First-principles data

| formula | space group | system | theory | remark | result |
|---|---|---|---|---|---|
| Yb2InGe2 | P4/mbm | cadmium on the indium site, 1 in 6 | hybrid DFT (HSE06) | doubtful: it includes the strain energy of another functional's geometry | substitution energy E_sub 0.2 eV |
| MnN | I4/m | - | DFT (r2SCAN) | - | N(E) within ~0.2 eV of EF 0.669 states/eV per atom |
| MgZn2S2Te | Imm2 | (100) surface, 10.0 Å film | hybrid DFT (HSE06) | - | calculated bandgap 2.5 eV |
| ordered PuSe0.5S0.5 | P4/mmm | - | DFT-PBEsol | - | V/N 23 Å³/atom |
| RbAuC2 | P4/mmm | neutral Cu interstitial, 32-atom cell | DFT (r2SCAN) | doubtful | M_tot per cell 0.295 μB; maximum local spin moment 0.007 μB |
| AgBSe2 | P-1 | sheet, 1 layer | rVV10 | - | cleaving energy 0.3 J/m^2 |
| Fe4PdNi7 | P-1 | - | PET-OMat-S (machine-learned potential) | - | lowest Γ-point phonon frequency excluding acoustic modes (imaginary reported as negative) 99.88 cm-1 |
| CaScZn4 | F-43m | mercury on the zinc site, 1 in 16 | DFT (r2SCAN) | - | N(E) within ~0.4 eV of EF 0.490 states/eV per atom |
| CeH2P2O6 | P-3m1 | 2D sheet, 1 layer | r²SCAN+D4 | - | ionization energy 7.0 eV |
| YAu2In | P63/mmc | - | DFT-PBEsol | - | K0 108 GPa |
| KGeO6I | P312 | (11-20) surface, 10.1 Å film | r²SCAN+rVV10 | - | electron affinity 5.5 eV |
| Hf9Ti3Ga4N2 | I4mm | - | PET-OMAD-S (machine-learned potential) | - | polycrystalline transverse sound velocity 2.044 km s⁻¹; Debye temperature (elastic) 265.9 K |